We ran PBEsol on a (010)-oriented surface of rhombohedral HNiOCl (R3m) (6.5 Å slab) and found that its extent of the slab's atomic coordinates along the surface normal is 5.475 Å and its shortest interatomic distance d_min is 0.981 Å.
We ran r²SCAN on a (10-10)-oriented surface of rhombohedral Sr2NH (R-3m) (6.5 Å slab) and found that its extent of the slab's atomic coordinates along the surface normal is 5.904 Å and its shortest interatomic distance d_min is 2.209 Å.
When a (11-20)-oriented surface of hexagonal NaFeH3 (P63/mmc) (7.5 Å slab) is calculated with PBEsol, the extent of the slab's atomic coordinates along the surface normal is 7.120 Å and the shortest interatomic distance d_min is 1.671 Å.
When a (010)-oriented surface of monoclinic MgHgS2 (Cm) (9.4 Å slab) is calculated with PBEsol (remark: doubtful: the cell's symmetry or starting geometry may have kept it from a lower structure), the extent of the slab's atomic coordinates along the surface normal is 8.004 Å.
When a (100)-oriented surface of tetragonal Cu5Al2Si (I4/mmm) (7.5 Å slab) is calculated with r²SCAN (remark: doubtful: the cells may differ in a second way, such as a distortion that only some of them made, so their differences needn't come from the stated change), the extent of the slab's atomic coordinates along the surface normal is 5.874 Å and the shortest interatomic distance d_min is 2.307 Å.
When a (010)-oriented surface of monoclinic Y2PtGa2 (C2/m) (8.5 Å slab) is calculated with r²SCAN (remark: doubtful: the cells may differ in a second way, such as a distortion that only some of them made, so their differences needn't come from the stated change), the extent of the slab's atomic coordinates along the surface normal is 6.860 Å and the shortest interatomic distance d_min is 2.448 Å.
When a (110)-oriented surface of tetragonal CsKPdH2 (I4mm) (6.0 Å slab) is calculated with HSE06, the extent of the slab's atomic coordinates along the surface normal is 3.675 Å and the shortest interatomic distance d_min is 1.689 Å.
We ran PBEsol on the (110) surface of LiHTe (Pmc21) (7.4 Å film) and found that its extent of the slab's atomic coordinates along the surface normal is 6.568 Å and its shortest interatomic distance d_min is 1.676 Å.